Simulation summary

Task: estimate the r²SCAN, at 300 K with vibrations result for Mn₁₁Pd₂₁ (P4/mmm).
Answer: mean atomic volume at T = 300 K (r²SCAN, lattice vibrations included) 15.04 Å³/atom

Q: What does r²SCAN, at 300 K with vibrations give for CrFeSi₂ (P2₁)?
A: The mean atomic volume at T = 300 K (r²SCAN, lattice vibrations included) is 11.75 Å³/atom.